DFT results

SevenNet-l3i5 (machine-learned potential) run on IrRu₂Hf₃ (P4/mmm, No. 123) finished: lowest q = 0 optical phonon frequency ν_opt (minus sign if imaginary) = 34.73 cm⁻¹